Computed values

* D024 ZrPd3 (space group P63/mmc): optB88-vdW electronic density of states near the Fermi level (within about 0.4 eV) 0.211 states/eV per atom